Computed values

When monoclinic Ba4Si2Te7S [Pm, #6] is calculated with DFT (LDA) (remark: doubtful: it includes the strain energy of another functional's geometry), the formation energy is -1.12 eV per atom.
When monoclinic Cd3Hg2S2Te3 [Cm, #8] is calculated with MS1 (remark: doubtful: it includes the strain energy of another functional's geometry), the formation energy is -0.36 eV per atom.
We ran SevenNet-0+D3(BJ) (machine-learned potential) on monoclinic Na5HClF3 [Cm, #8] and found that its formation energy is -2.07 eV per atom.
When cubic Ba2TaNbO6 [Fm-3m, #225] is calculated with SevenNet-l3i5 (machine-learned potential), the formation energy is -2.83 eV per atom.
We ran DFT (r2SCAN) on monoclinic Al2Ge2O7 [P21/c, #14] and found that its formation energy is -2.48 eV per atom.
When tetragonal WRh8 [I4/mmm, #139] is calculated with hybrid DFT (HSE06) (remark: doubtful: it includes the strain energy of another functional's geometry), the formation energy is -0.20 eV per atom.
We ran rVV10 on orthorhombic WSe3 [Cmcm, #63] and found that its formation energy is 0.07 eV per atom.
When orthorhombic Ga5As3Se3 [Pmm2, #25] is calculated with hybrid DFT (HSE06), the formation energy is -0.57 eV per atom.
When orthorhombic NbPdGe [Pnma, #62] is calculated with DFT (r2SCAN), the formation energy is -0.53 eV per atom.
We ran DFT-PBEsol on rhombohedral In6GaAs7 [R3m, #160] and found that its formation energy is -0.20 eV per atom.
We ran optB88-vdW on tetragonal BeCu2SiTe4 [I-42m, #121] (remark: doubtful: it includes the strain energy of another functional's geometry) and found that its formation energy is -0.12 eV per atom.
When orthorhombic Sr2Mg2GaSn [Pmc21, #26] is calculated with hybrid DFT (HSE06) (remark: doubtful: it includes the strain energy of another functional's geometry), the formation energy is -0.47 eV per atom.
We ran DFT (r2SCAN) on triclinic Ge3PO4F3 [P1, #1] (remark: doubtful: it includes the strain energy of another functional's geometry) and found that its formation energy is -2.03 eV per atom.
We ran MACE-MPA-0 (machine-learned potential) on monoclinic Sc5Bi2Sb2Te [C2/m, #12] and found that its formation energy is -0.89 eV per atom.
We ran DFT (r2SCAN) on monoclinic MoW3Rh8 [Cm, #8] and found that its formation energy is -0.25 eV per atom.
We ran DFT (r2SCAN) on tetragonal Cs2N3Br [P4/mbm, #127] and found that its formation energy is -0.84 eV per atom.